Calculated properties

formula, symmetry, functional, largest atomic moment [μB], magnetisation [T], lead of parallel spins over the best other order [meV per magnetic atom]
ZnFeO₂, "P4₂/mmc, #131", r2SCAN+U, 3.47, 0.00, -30